First-principles data

| formula | space group | method | electron effective mass m* [m_0] |
|---|---|---|---|
| RuNaK2Cl6 | C2/m, monoclinic | r²SCAN+rVV10 | 4.00 |